Se1 Te1 W1, neutral selenium antisite on the tellurium site (Se_Te) in a sheet, +1.2% in-plane biaxial strain, 36-atom supercell | LDA (remark: doubtful) | valence band maximum below the vacuum level 5.81 eV
rock-salt barium monotelluride, (110)-oriented surface, t_film = 22.6 Å | r²SCAN | valence band maximum below the vacuum level 4.12 eV [experiment: BaTe (cubic, Fm-3m): ionisation energy = 4.8 eV (298 K, photoelectric threshold)]
Ca1 Cd1 Ge1 P2 (space group No. 186), (11-20)-oriented surface, t_film = 7.9 Å | r²SCAN | valence band maximum below the vacuum level 4.75 eV
TaNbO5 (space group Pmn21), (100) surface, 9.5 Å film | PBEsol | valence band maximum below the vacuum level 5.90 eV
Bi4 Sb2 Te9 (space group No. 12), 2D sheet, 2-layer | PBE+D3(BJ) | valence band maximum below the vacuum level 4.86 eV
MgCd2Cl6 (magnesium cadmium chloride) (space group No. 162), 2D sheet, 1L | PBE+D3(BJ) | valence band maximum below the vacuum level 7.98 eV
Pb7S6Se (space group C2/m), (100) surface, 8.6 Å film | PBEsol | valence band maximum below the vacuum level 4.66 eV
ordered Sb2S0.5SeTe1.5 (space group No. 8), 2D sheet, 2-layer | r2SCAN+D3(BJ) (remark: doubtful) | valence band maximum below the vacuum level 5.20 eV
S1 Te2 Y2, neutral sulfur antisite on the tellurium site (S_Te) in a sheet, simulation box of 35 atoms | LDA | valence band maximum below the vacuum level 5.97 eV
Janus PtSSe, 2D sheet, 2-layer | PBE+D3(BJ) (remark: doubtful) | valence band maximum below the vacuum level 5.70 eV
As1 B1 In1 N1 (space group No. 160), (11-20)-oriented surface, t_film = 6.9 Å | PBEsol | valence band maximum below the vacuum level 4.75 eV
As1 Ge1 Se1, 2D sheet | vdW-DF-cx | valence band maximum below the vacuum level 5.69 eV